HSE06 run on C-type dysprosium oxide, palladium substitutional on dysprosium, Wyckoff 8a site with 6 O neighbours, mean distance 2.28 Å, chemical potentials set to the elemental phases (remark: a hybrid suits this metal reservoir poorly; the guest's 4f shell is frozen; not checked against measurements) finished: formation energy with the Fermi level at midgap = 8.85 eV, q minimizing the formation energy E_f(q) at EF = Eg/2 above the VBM = -1 e, energy of formation for net charge +3 with the electron chemical potential at the VBM = 6.68 eV, energy of formation for net charge +1 with the electron chemical potential at the VBM = 6.69 eV, energy of formation for net charge 0 with the electron chemical potential at the VBM = 9.00 eV, energy of formation for net charge -1 with the electron chemical potential at the VBM = 11.58 eV
r2SCAN+rVV10 run on GaN(0001) with 75% OH and 25% H2O on the top-layer Ga sites, surface O atom (bonded to H and Ga, and to Al of the adsorbate; donating an H bond to O; level with the adsorbate-free surface's top heavy atom; one of 2 alike) beside the adsorbed product of the step O-H* + AlMe3 → O-AlMe2* + CH4, at a coverage of 0.95/nm² (remark: the slab has an unscreened polarization field; the surface is metastable, as it has a lower form; the product may have lower forms) finished: bond distance R(O–H) = 1.00 Å, bond distance R(O–Ga) = 1.90 Å, O–Al bond length to the adsorbate = 1.86 Å, H···O distance of the donated hydrogen bond = 1.73 Å
DD-RSH-CAM run on MgZnO2 (Pmc21), Cd on Zn's site, an ordered alloy (remark: not converged with the cell's size) finished: zero-phonon line for electron capture in charge state +1 = 4.59 eV, relaxation energy E_rel (electron capture, initial charge +1) = 1.28 eV, average phonon energy ⟨ħω⟩ for electron trapping at a defect of charge +1 = 48 meV, lower bound on the Huang–Rhys factor S for electron capture in charge state +1 = 26.6, classical CC-diagram barrier to nonradiative electron trapping by a defect of charge +1 = 2.14 eV, PL peak position for radiative electron capture by the +1 charge state = 3.31 eV
HISS run on H_i in the interfacial region of HfSiO4 on Si(001), 0.6 Å into the Si from interface 1, the upper (001) face of Si against HfSiO4, bonded to 1 O at charge +1, bonded to 2 Hf at charge -1 (remark: one site in one model; a metastable level in HSE06; its depth differs with its charge; the same calculation in HSE06 missed its lab check) finished: (0/-1) charge transition level above the Si VBM = 0.46 eV
RPBE//rev-vdW-DF2 run on elementary step CF3CCHC(CF2)O* → CF2CCHC(CF2)O* + F* on the Al/Cu-terminated θ-CuAl2(101) surface (remark: not checked against measurements) finished: reaction energy with each species adsorbed separately = -1.52 eV
TASK on r2SCAN+rVV10 geometries run on a shorted capacitor of polar (Pca21) Hf0.5Zr0.5O2 (111) between Ru(0001) electrodes, 6 cation planes thick, ordered alloy, hcp Ru strained to fit the film, abrupt single-domain model, polarization counted from cubic fluorite, with Sc in place of all the outermost cations and 1/2 O removed for each outermost cation at its top interface, polarized toward the top interface (remark: not checked against measurements) finished: out-of-plane electric field in the film (negative when opposite to the polarization) = 2.3 MV/cm
DD-r2SCAN run on c-silicon, substitutional arsenic atom paired with the nitrogen interstitial, net magnetization 0 μB (q = +2), 1 μB (q = +1) (remark: one charge is never the lowest (negative U); the pair isn't bound at some charges; such barriers missed their lab check, and real ones can be far lower) finished: Eb,p (classical, CC diagram, q = +1 before capture) = 0.00 eV, Marcus activation energy for hole capture by the defect in charge state +1 = 0.00 eV
RPBE//rev-vdW-DF2 run on reaction Rh(MeCp)(chd)* → Rh(chd)* + (MeCp)* on Rh(211) precovered with 7.9 O per nm², 1.78 nm² cell, chd: 1,3-cyclohexadiene (remark: the layer rearranges into a higher form than its reference, and a lower one may exist; an adsorbate's ring lies on the surface, and has nearly left its metal; the reactant is unbound in this method, so this means little) finished: reaction barrier measured from the adsorbed reactant = 0.07 eV
harmonic transition-state theory on r2SCAN+rVV10//rev-vdW-DF2 run on *TiI4 → *TiI3 + *I on the Si/Ti-terminated Ti5Si3(0001) facet (remark: the same calculation in rev-vdW-DF2 missed its lab check on barriers; run without spin, with rev-vdW-DF2's change with spin added; the program warned about an electronic state; it probably has a faster way to split; no saddle, as the path falls straight to the products; further bonds break past the saddle) finished: lg(k_fwd/s⁻¹) at 200 °C = 13.0, lg(k_fwd/s⁻¹) at 300 °C = 13.1, lg(k_fwd/s⁻¹) at 400 °C = 13.1, log10(k_rev/s⁻¹) at 300 °C, per site at unit coverages = -7.3
HSE06 on r2SCAN geometries run on amorphous indium gallium zinc oxide with an atomic ratio of In:Ga:Zn = 4:1:1, Zn atom (bonded to 3 O; to 4 O without the defect; 2.43 Å from the defect) at interstitial H (charge -1; as a hydroxyl; nearest metals Zn at 2.4 Å, In at 2.5 Å, Zn at 2.7 Å, In at 2.8 Å and In at 3.0 Å) (remark: such values missed their lab check; a learned potential made the glass; it may ionize in a larger cell; metals trap two of the electrons, and in HSE06 such forms are almost never as stable as charge +1) finished: ⁶⁷Zn NQCC (C_Q) = 18.9 MHz
r2SCAN run on a-GaZnO (Ga:Zn = 2:1), O atom (bonded to 2 Ga; 2.91 Å from the defect) at an O vacancy with two H 3.4 and 5.8 Å away (charge +2; as one H on metal and a hydroxyl; the missing O was bonded to 2 Ga and 1 Zn; the metals nearest to the vacant site are Ga at 1.7 Å, Ga at 2.0 Å, Zn at 2.2 Å, Ga at 3.3 Å and Zn at 3.4 Å) (remark: such values missed their lab check; a learned potential made the glass; includes a lasting rearrangement of the glass) finished: ¹⁷O NMR quadrupolar coupling parameter C_Q = -5.26 MHz, EFG asymmetry parameter η = 0.62
PBE0-D3(BJ)/SMD//B3LYP-D4 with 12 explicit outer waters run on the aqueous equilibrium [Y(NO3)(H2O)7]²⁺ ⇌ [Y(NO3)(OH)(H2O)5]⁺ + H2O + H⁺, ligand, in any protonation state: nitrate (remark: the same calculation in ωB97M-V/SMD missed its lab check; the method's mean absolute error on like measurements is 2.2 log units) finished: acid dissociation exponent at 25 °C = 4.8
r2SCAN run on vanadium aluminum carbide (V2AlC) (P6_3/mmc), niobium diffusing by the vacancy mechanism, on the Al sublattice, in a pair with one Al vacancy (remark: this method missed its lab check) finished: activation energy for diffusion with a frozen-in vacancy concentration = 1.21 eV
r2SCAN ΔSCF run on MIM structure with a monoclinic HfO2(010) dielectric, TiN(001) electrodes and 3.7 × 10¹⁴ cm⁻² of excess O, O atom (bonded to 1 Ti at 1.87 Å and 2 Hf at 2.07 to 2.27 Å; 2.0 Å from the defect's centre; 2.1 Å into the monoclinic HfO2(010) from the electrode's outer plane) at a Ti vacancy (in the electrode's outer plane) in a stack (remark: atoms' shifts narrowly missed their lab check; one small model of the interface; includes a wider rearrangement of the stack; atoms move off their sites; the shift's zero is unsure by a few tenths of an eV) finished: O 1s CLS vs. the average BE 3–5.5 Å from the metal in defect-free m-HfO2(010) = 0.01 eV
r2SCAN + one-dimensional multiphonon theory with HSE06 coupling run on rhombohedral perovskite lanthanum aluminate, cobalt substitutional on aluminum, total magnetic moment 2 μB for q = 0 and 3 μB for q = -1, metastable configuration at q = 0 (remark: a lower electronic state was found; other routes probably dominate; such values missed their lab check badly, and real capture can be far faster) finished: direct multiphonon hole capture cross-section at room temperature, charge state -1 = 1.7e-16 cm²
ωB97M-V/C-PCM//B3LYP-D4 run on Si-N cleavage reaction in silicon nitride wet etching by aqueous OH⁻ (model cluster Si(OH)3-NHSiH3), no further explicit waters, etchant at 1 mol/L, associative path (remark: this method missed its lab check; with so few waters the barrier may be far off; ωB97M-V's Si-N barriers are far below those from measured etch rates) finished: overall free-energy barrier ΔG‡ (25 °C, largest climb from the reactants or any earlier minimum) = 59.2 kJ/mol, log10(k_Eyring/s⁻¹) per bond at 25 °C with 1 mol/L etchant = 2.4
HSE06 ΔSCF on r2SCAN geometries run on 4H-SiC (P63mc), B on C's site next to interstitial F, 4H polytype, charge +2, on the C site with 4 Si at 1.89 Å, atom: Si with 3 C at 1.82 to 1.83 Å and 1 F at 1.85 Å, 1.9 Å from the defect (remark: such values missed their lab check; the frozen core may make Si's shifts 10 to 20% too large) finished: ΔEB(Si 2p) relative to the same site in the perfect lattice = 1.99 eV, Si 2p core-level binding energy shift relative to the average over Si sites in the perfect crystal = 2.01 eV
LDA on r2SCAN+rVV10 geometries run on ferroelectric Pca2_1 ZrO2(001) film sandwiched between Ti-terminated TiN(111) electrodes under short-circuit conditions, 8 cation planes thick, rock-salt TiN strained to fit the film, abrupt single-domain model, polarization counted from cubic fluorite, with 1/2 O removed for each outermost cation at its top interface, polarized toward the top interface (remark: not checked against measurements; a band edge is near the Fermi level in r2SCAN+rVV10, so carriers may spill into the film) finished: out-of-plane electric field in the film (negative when opposite to the polarization) = -2.7 MV/cm
r2SCAN run on monoclinic HfO2 (P21/c), Er on Hf's site, charge -1 finished: on-site IFC of Er (softest axis) = 18.3 eV/Å², Er self-force constant in the principal direction of intermediate stiffness = 20.5 eV/Å², largest eigenvalue of the on-site force-constant matrix of Er = 21.4 eV/Å²
ωB97M-V//ωB97X-D3(BJ) run on gas-phase oxidative addition Ru(cod)(CO)2 + SiH2Cl2 → Ru(SiH2Cl)(cod)Cl(CO)2, cod: 1,5-cyclooctadiene (remark: this method missed its lab check on activation energies) finished: enthalpy of activation at 298 K (singlet pathway, from separated reactants) = -21.9 kJ/mol
RPBE//rev-vdW-DF2 run on *Al(CH2CHCH2)(CH3)2 → *Al(CH3)2 + *CH2CHCH2 on the Al-terminated (10-11) facet of Ni2Al3 finished: reaction barrier measured from the adsorbed reactant = 0.07 eV, apparent activation energy relative to the gas-phase reactant = -1.02 eV
r2SCAN on r2SCAN+rVV10 geometries run on clean AlN(10-10), N atom (in C6H16NSi; bonded to 2 C and Si, and to Al of the surface) of reacted SiH3(NiPr2) (split into C6H16NSi (on Al and N) and H (on Al)), at a coverage of 1.08/nm² (remark: other products may be lower) finished: initial-state Bader charge of N (no core hole) = -1.50 e, atoms-in-molecules (AIM) charge on N with the core vacancy present and its charge counted = -1.33 e, Bader electrons gained by the adsorbate upon core-hole creation (overestimates the charge transfer) = 0.19
r2SCAN run on amorphous In-Ga oxide (In:Ga = 1:1), O atom (bonded to 3 In and 1 Ga; to 2 In and 1 Ga without the defect; 2.12 Å from the defect) at an O vacancy (charge +2; the missing O was bonded to 4 In; nearest metals In at 2.1 Å, In at 2.2 Å, In at 2.2 Å, In at 2.2 Å and Ga at 3.4 Å) (remark: such values missed their lab check; a learned potential made the glass) finished: ¹⁷O NMR quadrupolar coupling parameter C_Q = 3.40 MHz, EFG asymmetry parameter η = 0.52
DD-PBE0 on HSE06 geometries run on α-alumina (R-3c), bismuth substitutional on aluminum, charge -1, spin 1/2, about C3 symmetry, nucleus: Al with 6 O at 1.85 to 2.00 Å, 4.65 Å from the atom with the most spin, mean of 3 alike finished: aluminum-27 nuclear quadrupole coupling eQV_zz/h = 2.78 MHz, Voronoi atomic spin population ρ = 0.003 electrons
r2SCAN+rVV10//rev-vdW-DF2 run on Ru(acac)3 adsorbed on Ru(10-15) precovered with 1.2 acac per nm², 1.69 nm² cell, acac: acetylacetonate (remark: the same calculation in rev-vdW-DF2 missed its lab check on clean surfaces) finished: adsorption energy E_ads (negative = bound) = -5.46 eV, change in E_ads with respect to the pristine surface (positive = less strongly bound) = 0.97 eV
r2SCAN run on Al7 B1 N8 (Cm), ruthenium substitutional on aluminum, atomically ordered alloy, substitution at the 4b Wyckoff site, 4 neighbouring N atoms, average site–N distance 1.90 Å finished: shortest Ru–N separation, defect charge +3 = 1.80 Å, off-center distance of the Ru dopant, charge state +3 = 0.19 Å, shortest Ru–N separation, defect charge +2 = 1.80 Å, off-center distance of the Ru dopant, charge state +2 = 0.22 Å, shortest Ru–N separation, defect charge +1 = 1.92 Å, off-center distance of the Ru dopant, charge state +1 = 0.19 Å
transition-state theory with Eckart tunneling on r2SCAN-D4//ωB97X-D3(BJ) run on gas-phase formation of Rh(CH3)F5 and Ga(CH3)2F from RhF6 and Ga(CH3)3 via ligand exchange (remark: not checked against measurements; in ωB97M-V at 300 °C it's limited by collisions, so only an upper bound; one step's saddle wasn't found in DFT; overstated, as the saddle lies below the reactants; the pair may be trapped as a complex) finished: log10 of the high-pressure-limit rate constant (cm³ molecule⁻¹ s⁻¹) at 100 °C = -9.6, log10 of the high-pressure-limit rate constant (cm³ molecule⁻¹ s⁻¹) at 200 °C = -9.5, log10 of the high-pressure-limit rate constant (cm³ molecule⁻¹ s⁻¹) at 300 °C = -9.5, log10 of the high-pressure-limit rate constant (cm³ molecule⁻¹ s⁻¹) at 400 °C = -9.5
r2SCAN run on amorphous indium gallium zinc oxide with an atomic ratio of In:Ga:Zn = 1:2:1, Ga atom (bonded to 4 O at 1.80 to 1.88 Å), quenched, defect-free, sample ID 8 (remark: such values missed their lab check; a learned potential made the glass; the sign means little, as η is near 1) finished: ⁷¹Ga NMR quadrupolar coupling parameter C_Q = -19.6 MHz, EFG asymmetry parameter η = 0.94
r2SCAN ΔSCF run on amorphous indium gallium zinc oxide with an atomic ratio of In:Ga:Zn = 2:3:1, Zn atom (neighbours O at 1.96, 2.03, 2.03 and 2.09 Å; nearest metal Zn at 2.71 Å; 3.99 Å from the defect) at an O vacancy (charge +2; the missing O was bonded to 1 In and 2 Ga; nearest metals In at 2.0 Å, Ga at 2.3 Å, Ga at 2.5 Å, Ga at 3.5 Å and Ga at 3.7 Å) (remark: not checked against measurements; a learned potential made the glass; includes a lasting rearrangement of the glass; without the cell's charged background, about 0.2 eV higher per unit of positive charge) finished: Zn 2p binding energy relative to the average for zinc in the defect-free film = 0.90 eV
HSE06 run on diamond-cubic Ge (Fd-3m), Au on Ge's site, at the measured lattice, charge 0, spin 1/2, about Cs symmetry (remark: sensitive to the k-mesh) finished: total spin population on the Au atoms = 0.15 electrons, total spin population on the Ge atoms = 0.85 electrons
r2SCAN on HSE06 geometries run on monoclinic gallium oxide, lithium substitutional on gallium paired with a titanium substitutional on gallium, charge 0, spin 1/2, on the Ga site with 4 O at a mean 1.84 Å and the Ga site with 6 O at a mean 2.00 Å, about C1 symmetry, nucleus: Ti with 6 O at 1.75 to 2.21 Å, part of the defect, 4.52 Å from the atom with the most spin finished: Voronoi atomic spin population ρ = 0.000 electrons
PBE0-D3(BJ)//ωB97X-D3(BJ) run on gas-phase dissociative electron attachment e⁻ + NbF5(SMe2) → NbF4(SMe2) + F⁻ (remark: not checked against measurements) finished: thermochemical threshold at 0 K = 2.01 eV